formula & symmetry & theory & remark & net magnetic moment μ [Bohr magnetons per atom] \\
\hline
Co1 Sn3 Sr1 & I4mm, tetragonal & r2SCAN & - & 0.00 \\
K2 O13 Ti6 & C2/m, monoclinic & r2SCAN & - & 0.00 \\
ordered SnTe0.5S0.5 & Pmc21, orthorhombic & PBE & - & 0.00 \\
Al1 Cu5 & P-62m, hexagonal & r2SCAN & - & 0.00 \\
B2 C2 Sr1 & I4/mcm, tetragonal & r2SCAN & - & 0.00 \\
H1 K1 Si1 Sn1 & P3m1, trigonal & r2SCAN & - & 0.00 \\
Cs3 Te1 & I-42m, tetragonal & r2SCAN+rVV10 & - & 0.12 \\
Mo2 O8 Rb1 Y1 & Pbcn, orthorhombic & r2SCAN & - & 0.00 \\
I1 Sc1 Te1 & Pmmn, orthorhombic & r2SCAN+D4 & - & 0.00 \\
Ba1 Ga1 In1 & C2/m, monoclinic & r2SCAN & - & 0.00 \\
Au2 Si2 Th1 & I4/mmm, tetragonal & r2SCAN+rVV10 & - & 0.00 \\
Ca2MgAsI3 & P3m1 & HSE06+D3 & - & 0.00 \\
Au1 Cl2 & P-1, triclinic & rev-vdW-DF2 & - & 0.00 \\
Ba1 O1 P2 Ti2 & P4/mmm, tetragonal & r2SCAN & - & 0.00 \\
Be1 Cu1 & Cmcm, orthorhombic & r2SCAN & - & 0.00 \\
Cl6 Cs2 U1 & P-3m1, trigonal & r2SCAN+rVV10 & the magnetic order is undecided & 0.22 \\
ordered Rb0.5Li0.5HgSb & P-3m1, trigonal & r2SCAN & - & 0.00 \\
Hg1 I1 S1 Sc1 & Pmmn, orthorhombic & r2SCAN+D4 & - & 0.00 \\
H1 Hf1 & P42/mmc, tetragonal & PBEsol & - & 0.00 \\
F4 Na1 Y1 & P4/mmm, tetragonal & r2SCAN & - & 0.00 \\
Te1 Zn1 Zr1 & P4/nmm, tetragonal & r2SCAN+rVV10 & the magnetic order is undecided & 0.13 \\
F6 La1 Ni1 & P-1, triclinic & r2SCAN+U & - & 0.00 \\
B3 Rh2 & P63/mmc, hexagonal & r2SCAN & - & 0.00 \\
Cl4 Te1 & Pna21, orthorhombic & r2SCAN+rVV10 & - & 0.00 \\
Nb4Hg & I4/mmm & r2SCAN+rVV10 & - & 0.00 \\
NaIn2Sn & P4/mmm & r2SCAN & - & 0.00 \\
Be1 Cl4 Mg1 & P-42c, tetragonal & r2SCAN+rVV10 & - & 0.00 \\
N4 Ra1 Ta2 & I4/mmm, tetragonal & r2SCAN & - & 0.00 \\
I6 La1 Na1 Sr1 & P-31c, trigonal & r2SCAN & - & 0.00 \\
Tl2Ni2Te3 & I4/mmm & r2SCAN+rVV10 & the magnetic order is undecided & 0.00 \\
Ca1 O4 Te1 & Pbcn, orthorhombic & r2SCAN & - & 0.00 \\
Ca3 Tl1 & Fm-3m, cubic & r2SCAN & - & 0.00 \\